* antipolar orthorhombic (Pbca) HfO2 with S on 3.12% of the anion sites, supercell of Hf32O62S2, σij = 0 for all components: r²SCAN+rVV10 (remark: not checked against measurements) theoretical bandgap (counting any defect levels) 3.9 eV
* Mo [Im-3m], ordered Os-for-Mo substitution (1 per 16 Mo sites), charge-neutral Mo15Os cell with Pm-3m symmetry, uniaxial tensile loading along [100], all other stress components relaxed to zero: r2SCAN relative change in volume ΔV/V0 under 1% tensile strain 0.5 %, relative change in volume ΔV/V0 under 2.5% tensile strain 1.2 %, relative change in volume ΔV/V0 under 5% tensile strain 2.4 %, relative change in volume ΔV/V0 under 7.5% tensile strain 3.4 %, relative change in volume ΔV/V0 under 10% tensile strain 4.3 %, relative change in volume ΔV/V0 under 11.2% tensile strain 4.6 %
* non-crystalline In–Ga–Zn oxide with [In]:[Ga]:[Zn] = 2:1:1, In atom (with a share of the trapped electrons; neighbours O at 2.14, 2.17, 2.21 and 2.39 Å; H at 2.30 Å; nearest metal Zn at 2.88 Å; 1.89 Å from the defect) at an O vacancy with one H 2.6 Å away (charge -1; as H on metal; the missing O was bonded to 2 In and 2 Zn; the metals nearest to the vacant site are Zn at 1.6 Å, In at 1.9 Å, In at 2.1 Å, Zn at 2.5 Å and Zn at 3.5 Å): HSE06 ΔSCF on r²SCAN geometries (remark: not checked against measurements; a learned potential made the glass; metals trap two of the electrons, and in HSE06 such forms are almost never as stable as charge +1; without the cell's charged background, about 0.2 eV higher per unit of positive charge) XPS chemical shift ΔEb of the In 3d level relative to its mean in the defect-free film 0.02 eV
* GaAlAs2 (P-4m2) with a substitutional Si concentration of 6.8×10²⁰/cm³ (6.25% of Al lattice sites), long-range-ordered alloy, regularly spaced neutral dopants, constrained to the pristine r2SCAN cell, no SO coupling: TASK on r²SCAN geometries (remark: not checked against measurements) ratio of doped to pristine band group velocity at the Fermi level, with supercell folding corrected for 0.94, unfolded-band spectral weight at kF 94 %, fraction of the band's weight on silicon at the Fermi surface 3.8 %, band weight on replaced host atom (undoped, at FS) 0.7 %
* amorphous Ga2O3, Ga atom (bonded to 4 O; 3.93 Å from the defect) at an O vacancy (charge 0; the missing O was bonded to 3 Ga; nearest metals Ga at 1.4 Å, Ga at 1.6 Å, Ga at 2.3 Å, Ga at 3.1 Å and Ga at 3.6 Å): LAK on r²SCAN geometries (remark: such values missed their lab check; a learned potential made the glass; the sign means little, as η is near 1) NQCC C_Q for Ga-71 -25.3 MHz
* bare tetragonal SrTiO3(001), SrO-ended, ordered monolayer of the phosphonic acid C4H11O3P (R-PO(OH)2 → RPO3H* + H*, R = butyl, H* on a surface anion): BEEF-vdW on rev-vdW-DF2 geometries (remark: not checked against measurements; a small difference, which magnifies errors; at one density or more, protons moved, so the layer isn't quite the equation's product; at one density or more, includes a rearrangement of the surface) incremental reaction energy per added molecule (2.20 → 3.30 nm⁻², negative if exothermic) -1.1 eV
* an extra W atom in amorphous Si3N4, charge +2, Fermi level at mid-gap, mean over cells' lowest sites: DD-PBE0 on r²SCAN geometries (remark: not checked against measurements; a learned potential made the glass; the guest binds to a flaw of the glass in some cells; the glass settled further in some cells) dissolution energy with respect to a free W atom -4.05 eV
* galena (PbS) [Fm-3m], Si at the Pb position: HSE06 Si–S nearest-neighbour bond length for charge +2 2.13 angstrom, off-center displacement of Si (charge state +2) 0.81 angstrom
* amorphous Ga-Zn mixed oxide with a molar Ga-to-Zn ratio of 2:1, Ga atom (with a share of the trapped electrons; neighbours O at 1.87, 1.92 and 1.98 Å; nearest metal Ga at 2.45 Å; 1.82 Å from the defect) at an O vacancy holding one H (charge -1; as H on metal; the missing O was bonded to 3 Ga; nearest metals Ga at 1.7 Å, Ga at 1.8 Å, Ga at 2.2 Å, Zn at 2.9 Å and Ga at 3.1 Å): r2SCAN (remark: such values missed their lab check; a learned potential made the glass; metals trap two of the electrons) NQCC C_Q for Ga-71 24.6 MHz, quadrupolar asymmetry 0.73
* bare monoclinic HfO2(-111) slab, one impact of a neutral 25 eV F atom, normal incidence, impact line 0.80 Å from an O atom 1.2 Å below the top and 1.59 Å from a Hf atom 1.2 Å below the top, slab at 0 K, at peak force on the projectile: r²SCAN+rVV10 on r²SCAN geometries (remark: not checked against measurements; one trajectory, not a mean) potential energy relative to the slab at rest and the projectile at infinity 9.33 eV
* monoclinic ZrO2 [P2_1/c], Pd at the Zr position, overall spin moment 1 μB when the defect charge is -1, 0 μB when it is -2, metastable arrangement when it is -2: HSE06 (remark: a lower electronic state was found; such energies were too low in their lab check) vertical emission energy for radiative capture of an electron by the defect in charge state -1 1.08 eV, vertical absorption energy for exciting an electron from the defect at charge -2 to the conduction band 3.17 eV
* CoSi2 [Fm-3m], site-exchange disorder, LRO parameter η = 0.74 (η = 1 perfectly ordered, η = 0 random), spins initialized parallel: LDA on PBEsol geometries (remark: not fully relaxed) density of states at the Fermi level 0.43 states/(eV atom), E − E_perfect per atom 0.206 eV atom⁻¹
* protonolysis reaction WH2(O)F2(g) + H2(g) → WH3(O)F(g) + HF(g): ωB97M-V//ωB97X-D3(BJ) (ωB97X-V for some structures) (remark: this method missed its lab check on activation energies) ΔH‡(298 K) relative to separated reactants on the singlet surface 112.0 kJ/mol
* non-crystalline In–Ga–Zn oxide with [In]:[Ga]:[Zn] = 1:2:1, O atom (of those within 4 Å) whose 1s level changes most at an O vacancy (charge 0): LAK with a full core hole on r²SCAN geometries (remark: such values missed their lab check; a learned potential made the glass; some sites include a lasting rearrangement of the glass) O K-edge XAS onset shift vs. the same atom without the defect (mean of 32 sites) -0.27 eV, O K-edge XANES onset shift vs. the same atom without the defect (min of 32 sites) -1.27 eV, shift of the O K-edge absorption threshold with respect to the same atom in the absence of the defect, maximum across 32 sites 0.24 eV, 1σ dispersion of the change in onset position of the oxygen K absorption edge over 32 sites 0.33 eV, O K-edge XAS onset shift vs. the same atom without the defect (mean of the 7 sites with 2 Ga and 1 Zn nearest neighbors) -0.12 eV, O K-edge XAS onset shift vs. the same atom without the defect (mean of the 3 sites with 2 In and 1 Ga nearest neighbors) -0.42 eV
* amorphous Ga-Zn oxide (Ga:Zn = 1:2), O atom (bonded to 1 Ga and 2 Zn; 3.24 Å from the defect) at an O vacancy holding one H (charge +1; as H on metal; the missing O was bonded to 1 Ga and 3 Zn; nearest metals Ga at 1.8 Å, Zn at 2.0 Å, Zn at 2.3 Å, Zn at 3.1 Å and Ga at 3.4 Å): LAK on r²SCAN geometries (remark: such values missed their lab check; a learned potential made the glass; includes a lasting rearrangement of the glass) ¹⁷O quadrupolar coupling constant C_Q 6.19 MHz
* reaction AlH3(N(CH3)3)* → AlH2(N(CH3)3)* + H* on Rh(111) precovered with 1.3 hfac per nm², 1.57 nm² cell, hfac: hexafluoroacetylacetonate: rev-vdW-DF2 (remark: this method missed its lab check on clean surfaces' barriers; the clean surface's value is doubtful; the clean surface's cell may differ in width) change in transition-state energy from the clean surface, with both energies relative to the gas -0.61 eV
* gaseous ScCp2(SH), name: bis(cyclopentadienyl)(sulfanyl)scandium: ωB97M-V without VV10//ωB97X-D3(BJ) (remark: not checked against measurements) mean static electronic polarizability ⟨α⟩ 23.2 Å3
* WC [P-6m2], He trapped at a vacancy of W, He next to 6 C and 8 W: r2SCAN (remark: rough, from a coarse k-mesh) relaxation volume -0.6 Å3
* interstitial O near the interface of amorphous Al2O3 on amorphous In3GaZn2O8, 2.8 Å into the amorphous In3GaZn2O8 from interface 1, bonded to 1 In + 1 O + 1 Zn at charge +2, bonded to 1 Al + 2 In + 1 Zn at charge -2: HSE06 (remark: one site in one model; a metastable level; the glass itself may hold the carrier; its depth differs with its charge; this method missed its lab check) Et − Ev (-1/-2), a-In3GaZn2O8 0.74 eV, E_CBM(a-In3GaZn2O8) − ε(-1/-2) 1.53 eV, Et − Ev (-1/-2), a-Al2O3 0.58 eV, E_CBM(a-Al2O3) − ε(-1/-2) 4.86 eV
* the reaction Ru(Me-amd)2(CO)2* + H* → Ru(Me-amd)(CO)2* + HMe-amd* on Ru/Si-terminated CsCl-type RuSi(110), HMe-amd: N,N'-dimethylacetamidine, Me-amd: N,N'-dimethylacetamidinate: harmonic transition-state theory on RPBE//rev-vdW-DF2 (remark: the saddle is only one stage's, and another may be higher; the barrier may be far too high, as the path may not begin at the reactant's lowest pose; DFT didn't follow the whole path) log10 of the forward rate constant in s⁻¹ at 200 °C, per site at unit coverages 13.0, log10 of the forward rate constant in s⁻¹ at 300 °C, per site at unit coverages 13.1, log10 of the forward rate constant in s⁻¹ at 400 °C, per site at unit coverages 13.1, common logarithm of the rate constant of the back reaction in s⁻¹ per site, at 300 °C and unit coverages -4.7
* 4H-SiC, defect pair of Mg at the Si position and P at the C position, 4H, charge state +1, spin 1, kk configuration on C and Si sites, near-Cs symmetry: r²SCAN on HSE06 geometries (remark: such values missed their lab check; not corrected for spin contamination; D's sign means little) ZFS parameter D (spin-spin only) -2057 MHz, unsigned ZFS E value (electron spin dipolar term only) 619 MHz
* amorphous Ga-Zn mixed oxide with a molar Ga-to-Zn ratio of 1:5, O atom (bonded to 4 Zn at 1.87 to 2.08 Å), no defects, quench #4: HSE06 on r²SCAN geometries (remark: such values missed their lab check; a learned potential made the glass; the sign means little, as η is near 1) ¹⁷O quadrupolar coupling constant C_Q -2.36 MHz
* Si_2O≡Si• dangling bond with added OH, near the SiO2/Si(001) interface, located in Si, interface 1 at a distance of 1.3 Å: HISS (remark: one site in one model; the site was built around H, so may be tight; a lower structure may be missing; its depth differs with its charge; not checked against measurements) ΔE_pass vs. O2 and H2 molecules, Fermi level at the Si midgap (exothermic < 0) -5.03 eV, energy of the passivation reaction consuming H2O and liberating 1/2 H2, for a Fermi level in the middle of the Si gap (negative values exothermic) -2.27 eV
* the reaction CH3C(C)NCCH2* → CH3CC* + CH2CN* on Al/Cu-terminated η2-CuAl(001) (axes b < c < a): RPBE//rev-vdW-DF2 activation energy (Ea) relative to the adsorbed reactant state 1.24 eV
* W [Im-3m], Cd solute: optB86b-vdW on r²SCAN geometries (remark: the same calculation in r2SCAN missed its lab check on differences between solutes) equilibrium vacancy-mechanism diffusion activation energy Q, measured from its lowest-energy site 4.56 eV
* non-crystalline In–Ga–Zn oxide with [In]:[Ga]:[Zn] = 1:1:2, Zn atom (bonded to 4 O at 1.96 to 2.03 Å), no defects, quench #7: HSE06 on r²SCAN geometries (remark: such values missed their lab check; a learned potential made the glass) zinc-67 quadrupolar coupling C_Q 15.0 MHz
* gas-phase dissociative electron attachment e⁻ + CoCp(CO)(NCMe) → CoCp(NCMe)⁻ + CO, NCMe: acetonitrile: r²SCAN-D4//ωB97X-D3(BJ) (remark: not checked against measurements; a ground state's spin is unsure) thermodynamic energy threshold E_thr at 0 K 0.46 eV
* dissociation of adsorbed cyclo[C(CHO)CHCHCHCH] into cyclo[C(CO)CHCHCHCH]* and H* on Pt(111): RPBE//rev-vdW-DF2 activation energy (Ea) relative to the adsorbed reactant state 0.38 eV
* SiO2 cluster model, Si4O6 cage with H at the other corners: Si-O cleavage at the Si(OH)-O corner by aqueous H3PO4, microsolvated by 3 extra waters, 1 mol/L etchant, associative route: ωB97M-V/C-PCM//B3LYP-D4 (remark: this method missed its lab check; the change with temperature is unreliable) common logarithm of the transition-state theory (TST) rate per bond per second in 1 molar etchant at 80 °C 2.2, common logarithm of the transition-state theory (TST) rate per bond per second in 1 molar etchant at 160 °C 2.1
* Ge [Fd-3m], ordered Sn-for-Ge substitution (1 per 8 Ge sites), Ge7Sn (P-43m), uncharged cell, pure shear stress on (111) along [11-2], other stresses zero: r2SCAN length of the most stretched Ge–Sn bond at 17.5% shear strain 2.637 angstrom, length of the most stretched Ge–Sn bond at 21% shear strain 2.644 angstrom, length of the most stretched Ge–Sn bond at 24.5% shear strain 2.655 angstrom, length of the most stretched Ge–Sn bond at 28% shear strain 2.668 angstrom, length of the most stretched Ge–Sn bond at 31.5% shear strain 2.681 angstrom, length of the most stretched Ge–Sn bond at 35% shear strain 2.695 angstrom
* reaction Al(C2H5)2(dmap)* → Al(C2H5)(dmap)* + C2H5* on Al-terminated θ-CuAl2(001), dmap: 1-dimethylamino-2-propoxide: optB88-vdW//rev-vdW-DF2 (remark: the same calculation in rev-vdW-DF2 missed its lab check) activation energy (Ea) relative to the adsorbed reactant state 0.50 eV, ETS relative to the gas-phase reactant -1.43 eV
* a-Sc2O3, reaction Sc-O + HF → Sc-F + H-O of one molecule with one Sc-O bond, representative Sc–O bond of 2.04 Å, attacked Sc 5-coordinated by O, leaving O bonded to 4 Sc at 88°, 89° and 134° to the bond, pristine glass before the molecule arrives: r²SCAN+rVV10 (remark: a learned potential made the glass) Bader charge on the attacked Sc atom 2.00 e, AIM charge on the departing oxygen atom -1.42 e